First-principles data

crystal & system & method & remark & quadrupole coupling C_Q of ¹¹⁵In [MHz] \\
\hline
amorphous indium gallium zinc oxide with an atomic ratio of In:Ga:Zn = 10:1:1 & In atom (bonded to 5 O at 2.01 to 2.23 Å), quenched, defect-free, sample ID 3 & HSE06 on r2SCAN geometries & such values missed their lab check, which had only other elements; a learned potential made the glass; the sign means little, as η is near 1 & 170 \\
low-density amorphous structure of InGaZnO$_{4}$ at 5.24 grams per cubic centimetre & In atom (bonded to 6 O; to 5 O without the defect; 2.60 Å from the defect) at interstitial H (charge +1; as a hydroxyl; nearest metals Ga at 2.3 Å, Zn at 2.6 Å, In at 2.6 Å, Zn at 3.1 Å and Zn at 3.4 Å) & HSE06 on r2SCAN geometries & such values missed their lab check, which had only other elements; a learned potential made the glass; the sign means little, as η is near 1 & -230 \\